{"compound": "a free-standing (-111) film of 6 cation layers cut from monoclinic (P21/c) HfO2", "system": "bare, doped with 2 Dy for Hf and 1 O vacancy per 44 Å² cell, dopants in the second cation layer", "method": "r²SCAN+rVV10", "remark": "not checked against measurements; the k-mesh can miss a band edge; 4f levels left out", "ionisation energy (face near the dopants) [eV]": 6.34, "ionisation energy (far face) [eV]": 6.40, "electron affinity (face near the dopants) [eV]": 2.50, "electron affinity (far face) [eV]": 2.56, "calculated band gap (counting any surface states) [eV]": 3.84}
{"compound": "substrate-free Hf₀.₅Zr₀.₅O₂ film 6 cation layers thick, cut parallel to the (001) plane of the monoclinic P21/c crystal", "system": "strained +3% along both in-plane axes, Hf and Zr on alternating atomic planes, nothing adsorbed", "method": "HSE06 on r²SCAN+rVV10 geometries", "remark": "not checked against measurements; the k-mesh can miss a band edge", "ionisation energy (mean of both faces) [eV]": 7.81, "electron affinity (mean of both faces) [eV]": 2.65, "calculated band gap (counting any surface states) [eV]": 5.17}
{"compound": "freestanding HfO₂ membrane with (111) faces and 5 cation layers, derived from the polar oIII polymorph (Pca2_1)", "system": "polar c axis, -1.5% in-plane biaxial strain, 1 OH⁻ on the P+ face and 1 H⁺ on the P− face per 44 Å²", "method": "one-shot HSE06 on r²SCAN+rVV10 orbitals and geometries", "remark": "not checked against measurements; sensitive to the arrangement of H; the k-mesh can miss a band edge", "ionisation energy (polarization's positive face) [eV]": 7.32, "ionisation energy (polarization's negative face) [eV]": 7.01, "electron affinity (polarization's positive face) [eV]": 1.54, "electron affinity (polarization's negative face) [eV]": 1.23, "calculated band gap (counting any surface states) [eV]": 5.78}
{"compound": "substrate-free ZrO₂ film 8 cation layers thick, cut parallel to the (110) plane of the monoclinic P21/c crystal", "system": "1x2 slab supercell without adsorbates", "method": "r²SCAN+rVV10", "remark": "not checked against measurements; the k-mesh can miss a band edge", "ionisation energy (mean of both faces) [eV]": 6.04, "electron affinity (mean of both faces) [eV]": 1.85, "calculated band gap (counting any surface states) [eV]": 4.19}
{"compound": "6-cation-layer free-standing (101̄0) slab of hexagonal wurtzite ZnO (P63mc)", "system": "2×1 supercell, 2 HCl adsorbed on each surface per 34 Å² cell", "method": "one-shot HSE06 on r²SCAN+rVV10 orbitals and geometries", "remark": "not checked against measurements; sensitive to the arrangement of H; the k-mesh can miss a band edge", "ionisation energy (mean of both faces) [eV]": 8.57, "electron affinity (mean of both faces) [eV]": 5.81, "calculated band gap (counting any surface states) [eV]": 2.76}
{"compound": "a free-standing (001) film of 10 cation layers cut from rutile (P42/mnm) TiO2", "system": "2×2 cell, with 8 H2O taken up on each face per 84 Å² cell", "method": "r²SCAN+rVV10", "remark": "not checked against measurements; sensitive to the arrangement of H; the k-mesh can miss a band edge", "ionisation energy (mean of both faces) [eV]": 6.16, "electron affinity (mean of both faces) [eV]": 3.73, "calculated band gap (counting any surface states) [eV]": 2.42}
{"compound": "freestanding Hf₀.₅Zr₀.₅O₂ membrane with (001) faces and 6 cation layers, derived from the polar oIII polymorph (Pca2_1)", "system": "polar axis c, Hf and Zr in alternate planes, 1×2 cell, with 2 × (OH⁻ added on the positive face and H⁺ added on the negative face), doped with 1 La for Hf and 1 interstitial H per 53 Å² cell, dopants in the outermost cation layer at the polarization's negative face", "method": "one-shot HSE06 on r²SCAN+rVV10 orbitals and geometries", "remark": "not checked against measurements; sensitive to the arrangement of H; the k-mesh can miss a band edge", "ionisation energy (polarization's positive face) [eV]": 7.59, "ionisation energy (polarization's negative face) [eV]": 6.13, "electron affinity (polarization's positive face) [eV]": 2.35, "electron affinity (polarization's negative face) [eV]": 0.89, "calculated band gap (counting any surface states) [eV]": 5.24}
{"compound": "freestanding corundum-type Al₂O₃ (α phase, R3̄c) nanosheet with (112̄0) faces and a thickness of 6 cation layers", "system": "top and bottom surfaces each with 5 H₂O added per 36 Å², Miller indices of the 4.8 × 4.8 × 13.0 Å cell", "method": "r²SCAN+rVV10", "remark": "not checked against measurements; some molecules are loosely bound and turn easily; sensitive to the arrangement of H; the k-mesh can miss a band edge", "ionisation energy (mean of both faces) [eV]": 7.10, "electron affinity (mean of both faces) [eV]": 1.05, "calculated band gap (counting any surface states) [eV]": 6.05}
{"compound": "unsupported MgO(110) film (NaCl structure, Fm-3m, 3 cation layers)", "system": "clean surface", "method": "HSE06 on r²SCAN+rVV10 geometries", "remark": "not checked against measurements; the k-mesh can miss a band edge", "ionisation energy (mean of both faces) [eV]": 5.24, "electron affinity (mean of both faces) [eV]": 2.55, "calculated band gap (counting any surface states) [eV]": 2.68}
{"compound": "a free-standing (100) film of 6 cation layers cut from polar orthorhombic (Pca21) Hf0.5Zr0.5O2", "system": "polar axis c, Hf and Zr in alternate planes, 1×2 cell, bare, doped with 2 Gd for Hf and 1 O vacancy per 51 Å² cell, dopants in the outermost cation layer at the face with the lower vacuum level before doping", "method": "r²SCAN+rVV10", "remark": "not checked against measurements; the doped film is only metastable; the k-mesh can miss a band edge; 4f levels left out", "ionisation energy (face with the higher vacuum level before doping) [eV]": 7.59, "ionisation energy (face with the lower vacuum level before doping) [eV]": 6.07, "electron affinity (face with the higher vacuum level before doping) [eV]": 3.72, "electron affinity (face with the lower vacuum level before doping) [eV]": 2.20, "calculated band gap (counting any surface states) [eV]": 3.87}